Simulation summary

AuAlSSe in I2₁2₁2₁ was studied in SG4, where its frequency of the lowest Γ-point optical mode (negative values denote imaginary frequencies) equals -41.84 1/cm.
Cu₃In₃SiSe₈ in P4̄ was studied in r2SCAN+SOC, where its volume equals 24.7 Å³ per atom.
Within TASK, In₂GaBi₃ in I4̄m2 is found to have a calculated Eg of 0.00 eV.
Within PBEsol, BeZn₂STeSe in C2 is found to have a volume of 21.1 Å³ per atom.